Simulation summary

| compound | symmetry | experiment | theory | result |
|---|---|---|---|---|
| cubic ZnSe | - | electronic permittivity 5.9 (cubic), refractive index 2.6 (cubic, single crystal, at 633 nm) | r²SCAN | high-frequency dielectric constant 6.41; ionic dielectric constant ε_ion 3.06; refractive index (RI) 2.53; birefringence Δn 0.000; reflectance in the transparent region below the gap 0.188; electronic dipole polarizability 6.98 Å³ per formula unit |
| shandite Rh3Tl2S2 | - | - | PBEsol + SOC | temperature coefficient of resistance (TCR) at room temperature 0.35 % per K; 77 K resistivity 19 uOhm cm; lowest 8 nm nanowire resistivity among the three axes at room temperature 98 uOhm cm; current-weighted electron mean free path at room temperature 2.2 nm; Drude momentum relaxation time at room temperature 5.9 fs; κel at room temperature from the Wiedemann–Franz relation 7.2 W m-1 K-1 |
| ThPtIn | P-62m | - | PBEsol + SOC | plasma energy ħω_p 2.6 eV; Fermi velocity vF (rms) 0.35 ×10⁶ m/s; ħω_ln 8.5 meV; ħω̄_2 10 meV; λ⟨ω²⟩ 39 meV²; energy below which phonons contribute 50% of the EPC constant λ 9.1 meV |
| rock salt BaO | - | linear thermal expansion coefficient 17.8 10⁻⁶/K (B1, 293 to 1148 K) | r²SCAN | average linear thermal expansion coefficient at 100 K 11.2 ×10⁻⁶ K⁻¹; average linear thermal expansion coefficient at 200 K 14.4 ×10⁻⁶ K⁻¹; average linear thermal expansion coefficient at room temperature 15.2 ×10⁻⁶ K⁻¹; average linear thermal expansion coefficient at 400 K 15.5 ×10⁻⁶ K⁻¹; average linear thermal expansion coefficient at 500 K 15.7 ×10⁻⁶ K⁻¹; average linear thermal expansion coefficient at 700 K 15.8 ×10⁻⁶ K⁻¹ |